First-principles data

HSE06 run on NaN3 in R-3m, (10-10) surface, 5.3 Å film finished: nearest-neighbor distance averaged over all atoms = 1.444 Å, separation of the film's two opposite outermost atomic planes = 4.288 Å, shortest interatomic distance = 1.142 Å
r²SCAN run on Ru2PtNiAl4 (11-20) in R-3m, 10.5 Å thin film finished: nearest-neighbor distance averaged over all atoms = 2.502 Å, separation of the film's two opposite outermost atomic planes = 8.613 Å, shortest interatomic distance = 2.422 Å
r²SCAN run on ZnPbF6 (11-20) in R-3, 13.1 Å thin film finished: nearest-neighbor distance averaged over all atoms = 2.006 Å, separation of the film's two opposite outermost atomic planes = 12.80 Å, shortest interatomic distance = 1.936 Å
r²SCAN run on Ba3Sr4 in I4/mmm, (101) surface, 4.7 Å film finished: nearest-neighbor distance averaged over all atoms = 4.322 Å, separation of the film's two opposite outermost atomic planes = 4.329 Å, shortest interatomic distance = 4.204 Å
r²SCAN run on CoSn2 in I4/mcm, (100) surface, 6.3 Å film finished: nearest-neighbor distance averaged over all atoms = 2.523 Å, separation of the film's two opposite outermost atomic planes = 5.128 Å, shortest interatomic distance = 2.517 Å
HSE06+D3 run on CaBi2S4 in R-3m, sheet, 1 layer thick finished: nearest-neighbor distance averaged over all atoms = 2.761 Å, thickness between the outermost atoms = 9.863 Å, a-axis lattice constant = 4.009 Å
GGA-PBEsol run on Au2Al in Pnma, (100) surface, 13.6 Å film finished: nearest-neighbor distance averaged over all atoms = 2.599 Å, separation of the film's two opposite outermost atomic planes = 11.81 Å, shortest interatomic distance = 2.516 Å
r²SCAN run on CsCO3 (11-20) in R-3c, 8.9 Å thin film finished: nearest-neighbor distance averaged over all atoms = 1.614 Å, separation of the film's two opposite outermost atomic planes = 7.435 Å, shortest interatomic distance = 1.257 Å
GGA-PBEsol run on Ti6CBi2 in I4/mmm, (101) surface, 14.5 Å film finished: nearest-neighbor distance averaged over all atoms = 2.289 Å, separation of the film's two opposite outermost atomic planes = 12.73 Å, shortest interatomic distance = 2.043 Å
GGA-PBEsol run on Mn2AlO6, (10-10) film, about 8 Å thick (on the ordered crystal's own axes), with Cr for the outermost Mn finished: nearest-neighbor distance averaged over all atoms = 1.716 Å, thickness between the outermost atoms = 8.047 Å, separation between a replacement atom and the closest atom in the rest of the thin film = 1.588 Å
r²SCAN run on Ca2MgPd2 in Immm, (010) surface, 11.7 Å film finished: nearest-neighbor distance averaged over all atoms = 2.757 Å, separation of the film's two opposite outermost atomic planes = 10.93 Å, shortest interatomic distance = 2.591 Å
GGA-PBEsol run on Fe5AlSi4 in P4/mmm, (101) surface, 8.1 Å film finished: nearest-neighbor distance averaged over all atoms = 2.328 Å, separation of the film's two opposite outermost atomic planes = 7.490 Å, shortest interatomic distance = 2.268 Å
r²SCAN run on Ba3Pd4Zn4 (001) in I-43m, 7.9 Å thin film finished: nearest-neighbor distance averaged over all atoms = 2.695 Å, separation of the film's two opposite outermost atomic planes = 6.910 Å, shortest interatomic distance = 2.418 Å
r²SCAN run on PdZn5 (10-10) in P-62m, 8.2 Å thin film finished: nearest-neighbor distance averaged over all atoms = 2.588 Å, separation of the film's two opposite outermost atomic planes = 6.578 Å, shortest interatomic distance = 2.559 Å
r²SCAN run on MgScZrIr in F-43m, (110) surface, 18.8 Å film finished: nearest-neighbor distance averaged over all atoms = 2.731 Å, separation of the film's two opposite outermost atomic planes = 19.62 Å, shortest interatomic distance = 2.592 Å
r²SCAN run on L-Mg2NF (001), 5.0 Å thin film finished: nearest-neighbor distance averaged over all atoms = 2.090 Å, separation of the film's two opposite outermost atomic planes = 3.127 Å, shortest interatomic distance = 2.082 Å
r²SCAN run on MgPt2Al in I4/mmm, (100) surface, 8.2 Å film finished: nearest-neighbor distance averaged over all atoms = 2.616 Å, separation of the film's two opposite outermost atomic planes = 6.715 Å, shortest interatomic distance = 2.559 Å
r²SCAN+rVV10 run on WOF3 in Cmcm, sheet, 2-layer slab finished: nearest-neighbor distance averaged over all atoms = 1.891 Å, thickness between the outermost atoms = 7.656 Å, average layer-to-layer distance = 4.033 Å
r²SCAN run on Cu3Al4 (11-20) in R-3m, 5.6 Å thin film finished: nearest-neighbor distance averaged over all atoms = 2.458 Å, separation of the film's two opposite outermost atomic planes = 4.231 Å, shortest interatomic distance = 2.411 Å
r²SCAN run on ordered Zr0.5Ti0.5PtSi (11-20) in R3m, 6.3 Å thin film finished: nearest-neighbor distance averaged over all atoms = 2.486 Å, separation of the film's two opposite outermost atomic planes = 4.541 Å, shortest interatomic distance = 2.400 Å
HSE06 run on ordered Sn0.4Ge0.6Se0.4Te0.6 (11-20) in R3m, 8.3 Å thin film finished: nearest-neighbor distance averaged over all atoms = 2.719 Å, separation of the film's two opposite outermost atomic planes = 6.639 Å, shortest interatomic distance = 2.517 Å
GGA-PBEsol run on BaFeSi3, (100) film, thickness: approx. 8 Å, indexing: ordered cell, substitution: Cu for outermost Fe finished: nearest-neighbor distance averaged over all atoms = 2.499 Å, thickness between the outermost atoms = 6.877 Å, separation between a replacement atom and the closest atom in the rest of the thin film = 2.385 Å
r²SCAN run on Pd5Au4Ag2 (010) in P-1, 14.5 Å thin film finished: nearest-neighbor distance averaged over all atoms = 2.777 Å, separation of the film's two opposite outermost atomic planes = 13.78 Å, shortest interatomic distance = 2.698 Å
GGA-PBEsol run on YRhZn, (10-10) film, thickness: approx. 12 Å, indexing: ordered cell, substitution: Ir for outermost Rh finished: nearest-neighbor distance averaged over all atoms = 2.660 Å, thickness between the outermost atoms = 10.81 Å, separation between a replacement atom and the closest atom in the rest of the thin film = 2.619 Å
HSE06 run on Cd2ZnSeTe2 (100) in I-4m2, 11.0 Å thin film finished: nearest-neighbor distance averaged over all atoms = 2.639 Å, separation of the film's two opposite outermost atomic planes = 9.453 Å, shortest interatomic distance = 2.593 Å
r²SCAN run on ZrTi4Ir (100) in C2/m, 8.1 Å thin film finished: nearest-neighbor distance averaged over all atoms = 2.458 Å, separation of the film's two opposite outermost atomic planes = 6.832 Å, shortest interatomic distance = 2.104 Å
r²SCAN run on PtCuZn3 (001) in C2/c, 8.7 Å thin film finished: nearest-neighbor distance averaged over all atoms = 2.589 Å, separation of the film's two opposite outermost atomic planes = 6.929 Å, shortest interatomic distance = 2.539 Å
HSE06 run on PbSn4S5 (100) in I4, 4.6 Å thin film finished: nearest-neighbor distance averaged over all atoms = 2.543 Å, separation of the film's two opposite outermost atomic planes = 3.547 Å, shortest interatomic distance = 2.462 Å
r²SCAN run on Hf5NbRu4 (110) in P4/mmm, 9.1 Å thin film finished: nearest-neighbor distance averaged over all atoms = 2.716 Å, separation of the film's two opposite outermost atomic planes = 6.871 Å, shortest interatomic distance = 2.645 Å
HSE06 run on ordered Ga0.2Al0.8P0.8As0.2 (010) in Cm, 5.8 Å thin film finished: nearest-neighbor distance averaged over all atoms = 2.345 Å, separation of the film's two opposite outermost atomic planes = 4.444 Å, shortest interatomic distance = 2.313 Å
GGA-PBEsol run on LaSnO, (100) film, about 10 Å thick (on the ordered crystal's own axes), with Gd for the outermost La finished: nearest-neighbor distance averaged over all atoms = 2.486 Å, thickness between the outermost atoms = 8.035 Å, separation between a replacement atom and the closest atom in the rest of the thin film = 2.148 Å
r²SCAN run on Mg3ZrCu4 (10-10) in R-3m, 6.4 Å thin film finished: nearest-neighbor distance averaged over all atoms = 2.612 Å, separation of the film's two opposite outermost atomic planes = 5.270 Å, shortest interatomic distance = 2.463 Å